{"formula": "CuPtCo2", "sg": "Pmmm, #47", "xc": "DFT-PBE", "remark": "doubtful: it includes the strain energy of another functional's geometry", "energy of formation [eV per atom]": 0.0}
{"formula": "ordered PbTe0.25S0.75", "sg": "Pm-3m, #221", "xc": "DFT-r2SCAN", "energy of formation [eV per atom]": -0.6}